{"formula": "Pd3Ga2Sb2", "sg": "C2/m", "xc": "DFT-PBE", "mean first-shell distance ⟨R⟩ for the Pd site [angstrom]": 2.789}